Calculated properties

[PBEsol+SOC] Mn2C [I4/mcm]: D(E) averaged from about 0.2 eV below to about 0.2 eV above E_F = 1.323 states/eV per atom, maximum site-projected spin moment = 0.650 μB, max. abs. orbital moment on a single atom = 0.005 μB
[r2SCAN meta-GGA] V2NbCu3 [P4/mmm]: compression modulus = 180 GPa
[HSE06 hybrid DFT] BaSr3Pd [I4mm, No. 107]: wavenumber of the lowest-lying optical phonon at the Brillouin zone centre (negative if imaginary) = 55.13 cm⁻¹
[TPSS] RuB [P-6m2, No. 187], -1.6% uniaxial strain along [11-20]: D(E) averaged from about 0.2 eV below to about 0.2 eV above E_F = 0.270 states/eV per atom, avg. Fermi velocity v_F = 6.719 10⁵ m/s